First-principles data

Within LAK on r2SCAN geometries, a Ga atom (bonded to 4 O at 1.81 to 1.86 Å) in low-density amorphous structure of InGaZnO4 at 4.75 grams per cubic centimetre (defect-free, quenched sample 3) (remark: such values missed their lab check; a learned potential made the glass) is found to have a ⁷¹Ga C_Q of 11.6 MHz.
Within HSE06 on r2SCAN geometries, a Ga atom (bonded to 4 O; 3.21 Å from the defect) at interstitial H (charge -1; as H on metal; nearest metals Ga at 1.6 Å, Zn at 2.1 Å, Ga at 2.7 Å, Ga at 3.1 Å and Ga at 3.2 Å) in amorphous 1:2:1 indium-gallium-zinc oxide (remark: such values missed their lab check; a learned potential made the glass; usually not the lowest form at this charge; includes a lasting rearrangement of the glass) is found to have a ⁷¹Ga C_Q of -8.5 MHz.
Within HSE06 on r2SCAN geometries, a Ga atom (bonded to 4 O; 3.82 Å from the defect) at an O vacancy (charge +2; the missing O was bonded to 2 In, 1 Ga and 1 Zn; nearest metals Ga at 2.0 Å, In at 2.1 Å, In at 2.5 Å, Zn at 2.6 Å and Zn at 3.2 Å) in amorphous 4:2:3 indium-gallium-zinc oxide (remark: such values missed their lab check; a learned potential made the glass) is found to have a ⁷¹Ga C_Q of 18.6 MHz.
Within r2SCAN with semicore states, a Ga atom (bonded to 4 O at 1.82 to 1.86 Å) in Ga-Zn-O in the amorphous phase (Ga:Zn at. ratio 1:2) (defect-free, quenched sample 2) (remark: such values missed their lab check; a learned potential made the glass) is found to have a ⁷¹Ga C_Q of 8.2 MHz.
A Ga atom (bonded to 4 O at 1.81 to 1.96 Å) in Ga-Zn-O in the amorphous phase (Ga:Zn at. ratio 5:1) (defect-free, quenched sample 1) was studied in HSE06 on r2SCAN geometries (remark: such values missed their lab check; a learned potential made the glass), where its ⁷¹Ga C_Q equals 17.9 MHz.
Within r²SCAN, a Ga atom (bonded to 4 O at 1.82 to 1.88 Å) in amorphous 2:1:3 indium-gallium-zinc oxide (defect-free, quenched sample 1) (remark: such values missed their lab check; a learned potential made the glass) is found to have a ⁷¹Ga C_Q of 15.4 MHz and a ηQ of 0.38.
Within LAK on r2SCAN geometries, a Ga atom (bonded to 4 O at 1.84 to 1.88 Å) (the lower in coupling of 2 such) in In-Ga-O in the amorphous phase (In:Ga at. ratio 1:5) (defect-free, quenched sample 1) (remark: such values missed their lab check; a learned potential made the glass) is found to have a ⁷¹Ga C_Q of 13.1 MHz.
A Ga atom (bonded to 5 O; 3.48 Å from the defect) at an O vacancy (charge 0; the missing O was bonded to 3 Ga; nearest metals Ga at 1.5 Å, Ga at 1.7 Å, Ga at 2.7 Å, Zn at 3.1 Å and Zn at 3.2 Å) in Ga-Zn-O in the amorphous phase (Ga:Zn at. ratio 1:1) was studied in r²SCAN (remark: such values missed their lab check; a learned potential made the glass), where its ⁷¹Ga C_Q equals 16.8 MHz and its ηQ equals 0.29.
Within HSE06 on r2SCAN geometries, a Ga atom (bonded to 4 O; to 5 O without the defect; 2.12 Å from the defect) at an O vacancy holding one H (charge +1; as H on metal; the missing O was bonded to 3 Ga; nearest metals Ga at 1.8 Å, Ga at 2.0 Å, Ga at 2.1 Å, Ga at 2.8 Å and Ga at 3.4 Å) in amorphous 1:4:1 indium-gallium-zinc oxide (remark: such values missed their lab check; a learned potential made the glass) is found to have a ⁷¹Ga C_Q of -21.4 MHz.
A Ga atom (bonded to 4 O at 1.81 to 1.91 Å) in amorphous 1:1:2 indium-gallium-zinc oxide (defect-free, quenched sample 1) was studied in r²SCAN (remark: such values missed their lab check; a learned potential made the glass), where its ⁷¹Ga C_Q equals -17.3 MHz and its ηQ equals 0.64.
Within r²SCAN, a Ga atom (bonded to 4 O at 1.82 to 1.86 Å) (the higher in coupling of 2 such) in amorphous In-Ga-Zn oxide (In:Ga:Zn = 1:3:2) (defect-free, quenched sample 2) (remark: such values missed their lab check; a learned potential made the glass; the sign means little, as η is near 1) is found to have a ⁷¹Ga C_Q of 13.2 MHz and a ηQ of 0.95.
Within LAK on r2SCAN geometries, a Ga atom (bonded to 5 O; 3.96 Å from the defect) at an O vacancy (charge +2; the missing O was bonded to 2 In and 2 Zn; nearest metals In at 2.0 Å, Zn at 2.4 Å, In at 2.7 Å, Zn at 2.8 Å and In at 3.4 Å) in amorphous 4:1:1 indium-gallium-zinc oxide (remark: such values missed their lab check; a learned potential made the glass; includes a lasting rearrangement of the glass; the sign means little, as η is near 1) is found to have a ⁷¹Ga C_Q of 6.5 MHz.